First-principles data

- gaseous PdF3, name: palladium trifluoride: ωB97X-D3(BJ) shortest central atom–ligand distance d(Pd–F) 1.831 Å, longest center-to-ligand Pd–F distance 1.858 Å, smallest F–Pd–F bond angle 95 deg, largest angle subtended at Pd by two F atoms 166 deg